| formula | symmetry | system | method | remark | result | experimental value |
|---|---|---|---|---|---|---|
| B4 Mg3 O1 | R-3m | - | isotropic Eliashberg theory in r2SCAN | - | isotropic Migdal–Eliashberg critical temperature 17.0 K | - |
| Ge2 Nd1 Zn2 | I4/mmm | - | isotropic Eliashberg theory in r2SCAN | - | isotropic Migdal–Eliashberg critical temperature 4.2 K | - |
| Au2 In1 Sb1 | P-6m2 | spin-orbit: if heavy | Eliashberg theory (on r2SCAN's linear response, with PBEsol's spin-orbit correction) | - | isotropic Migdal–Eliashberg critical temperature 0.7 K; r2SCAN superconducting critical temperature from the anisotropic Eliashberg equations with any spin–orbit coupling (SOC) correction applied 0.8 K; electron-phonon coupling parameter λel-ph 0.54; ω_log (r2SCAN, with any SOC correction) 7.0 meV; electronic heat capacity coefficient calculated with r2SCAN, after any correction for spin-orbit interaction 4.75 mJ/(mol K²); defect-free London length λL calculated with r2SCAN, including the spin-orbit correction if any 40 nm | - |
| H2 Li1 Pd1 | P4/mmm | spin-orbit: if heavy | isotropic Eliashberg theory in r2SCAN | - | isotropic Migdal–Eliashberg critical temperature 2.1 K | - |
| Hf5 N7 Sc2 | I4/mmm | - | isotropic Eliashberg theory in r2SCAN | - | isotropic Migdal–Eliashberg critical temperature 7.2 K | - |
| rock-salt TiN | - | - | isotropic Eliashberg theory in r2SCAN | - | isotropic Migdal–Eliashberg critical temperature 11.6 K | superconducting temperature = 5.6 K (rock-salt (B1)) |
| Cd1 Cu1 Nb8 | P4mm | spin-orbit: if heavy | isotropic Eliashberg theory in r2SCAN | - | isotropic Migdal–Eliashberg critical temperature 7.1 K | - |
| MgAl4Ti5N10 | P3m1 | - | isotropic Eliashberg theory in PBEsol | - | isotropic Migdal–Eliashberg critical temperature 14.3 K | - |
| In3 Te4 | R-3m | spin-orbit: if heavy | Eliashberg theory (on r2SCAN's linear response, with PBEsol's spin-orbit correction) | - | isotropic Migdal–Eliashberg critical temperature 0.9 K; r2SCAN superconducting critical temperature from the anisotropic Eliashberg equations with any spin–orbit coupling (SOC) correction applied 0.9 K; electron-phonon coupling parameter λel-ph 0.61; ω_log (r2SCAN, with any SOC correction) 5.0 meV; electronic heat capacity coefficient calculated with r2SCAN, after any correction for spin-orbit interaction 4.96 mJ/(mol K²); defect-free London length λL calculated with r2SCAN, including the spin-orbit correction if any 82 nm | superconducting temperature = 1.25 K |
| C1 N4 Nb1 Ti4 | I4/mmm | - | isotropic Eliashberg theory in r2SCAN | - | isotropic Migdal–Eliashberg critical temperature 14.8 K | - |
| Ga1 Mg1 Zn1 | P6₃mc | - | isotropic Eliashberg theory in r2SCAN | - | isotropic Migdal–Eliashberg critical temperature 1.7 K | - |
| NaBi2 | Cmmm | - | isotropic Eliashberg theory in PBEsol | - | isotropic Migdal–Eliashberg critical temperature 3.2 K | - |
| L12 LaSn₃ | Pm-3m | - | isotropic Eliashberg theory in r2SCAN | - | isotropic Migdal–Eliashberg critical temperature 6.4 K | superconducting temperature = 6.02 K (L1_2) |
| BaPd2P2 | I4/mmm | spin-orbit: if heavy | isotropic Eliashberg theory in r2SCAN | - | isotropic Migdal–Eliashberg critical temperature 6.4 K | - |
| TiVC2 | P-3m1 | spin-orbit: if heavy | isotropic Eliashberg theory in r2SCAN | - | isotropic Migdal–Eliashberg critical temperature 14.2 K | - |
| Al1 N4 Ti3 | Pm-3m | - | isotropic Eliashberg theory in r2SCAN | - | isotropic Migdal–Eliashberg critical temperature 9.7 K | - |
| B2 Re1 V1 | Amm2 | spin-orbit: if heavy | Eliashberg theory (on r2SCAN's linear response, with PBEsol's spin-orbit correction) | - | isotropic Migdal–Eliashberg critical temperature 4.0 K; r2SCAN superconducting critical temperature from the anisotropic Eliashberg equations with any spin–orbit coupling (SOC) correction applied 4.7 K; electron-phonon coupling parameter λel-ph 0.59; ω_log (r2SCAN, with any SOC correction) 26.4 meV; electronic heat capacity coefficient calculated with r2SCAN, after any correction for spin-orbit interaction 7.36 mJ/(mol K²); defect-free London length λL calculated with r2SCAN, including the spin-orbit correction if any 42 nm | - |
| Hf1 N2 Ta1 | Pbcm | - | isotropic Eliashberg theory in r2SCAN | - | isotropic Migdal–Eliashberg critical temperature 1.0 K | - |
| Ca6 Mg2 O1 | Fm-3m | - | isotropic Eliashberg theory in r2SCAN | - | isotropic Migdal–Eliashberg critical temperature 0.0 K | - |
| Nb2 Zn1 Zr2 | I4/mmm | spin-orbit: if heavy | isotropic Eliashberg theory in r2SCAN | - | isotropic Migdal–Eliashberg critical temperature 9.5 K | - |
| TiVAl4B12 | P6mm | - | isotropic Eliashberg theory in PBEsol | - | isotropic Migdal–Eliashberg critical temperature 2.7 K | - |
| Ru1 Tc1 Y1 | Cmcm | - | isotropic Eliashberg theory in r2SCAN | - | isotropic Migdal–Eliashberg critical temperature 2.2 K | - |
| B2 Be1 Sc1 | Cmcm | - | isotropic Eliashberg theory in PBEsol | - | isotropic Migdal–Eliashberg critical temperature 0.0 K | - |
| N4 Zr5 | I4/m | - | isotropic Eliashberg theory in r2SCAN | - | isotropic Migdal–Eliashberg critical temperature 11.2 K | - |
| Tc1 Zr8 | R-3 | spin-orbit: if heavy | isotropic Eliashberg theory in r2SCAN | - | isotropic Migdal–Eliashberg critical temperature 10.9 K | - |
| B2 Nb3 | P4/mbm | - | isotropic Eliashberg theory in r2SCAN | - | isotropic Migdal–Eliashberg critical temperature 0.0 K | - |
| C6 Na1 | R-3m | - | isotropic Eliashberg theory in PBEsol | - | isotropic Migdal–Eliashberg critical temperature 22.0 K | - |
| Sc1 Zr2 | R-3m | spin-orbit: if heavy | isotropic Eliashberg theory in r2SCAN | - | isotropic Migdal–Eliashberg critical temperature 8.1 K | - |
| ScZr2N3 | P-3m1 | - | isotropic Eliashberg theory in PBEsol | - | isotropic Migdal–Eliashberg critical temperature 4.7 K | - |
| Nb4 Ti1 W2 Zn1 | P4mm | spin-orbit: if heavy | Eliashberg theory (on r2SCAN's linear response, with PBEsol's spin-orbit correction) | - | isotropic Migdal–Eliashberg critical temperature 4.3 K; r2SCAN superconducting critical temperature from the anisotropic Eliashberg equations with any spin–orbit coupling (SOC) correction applied 4.6 K; electron-phonon coupling parameter λel-ph 0.72; ω_log (r2SCAN, with any SOC correction) 14.4 meV; electronic heat capacity coefficient calculated with r2SCAN, after any correction for spin-orbit interaction 29.92 mJ/(mol K²); defect-free London length λL calculated with r2SCAN, including the spin-orbit correction if any 55 nm | - |
| Cd1 La6 Y1 | R32 | - | isotropic Eliashberg theory in PBEsol | relaxed again into space group Fm-3m | isotropic Migdal–Eliashberg critical temperature 5.5 K | - |
| Hf3 N4 Sc1 | R-3m | - | isotropic Eliashberg theory in r2SCAN | - | isotropic Migdal–Eliashberg critical temperature 8.4 K | - |